DFT results

An H atom (neighbours In at 1.86 Å (which has 4 O), In at 2.19 Å (5 O); nearest O at 2.47 and 2.50 Å) at interstitial H (charge -1; as H on metal; nearest metals In at 1.9 Å, In at 2.2 Å, Ga at 2.6 Å, Ga at 2.6 Å and Zn at 2.8 Å) in InGaZnO₄ with an amorphous structure was studied in HSE06 on r²SCAN geometries (remark: such values missed their lab check, which had only other elements; a learned potential made the glass; usually not the lowest form at this charge), where its C_Q(²H) equals 0.033 MHz and its EFG asymmetry parameter η equals 0.37.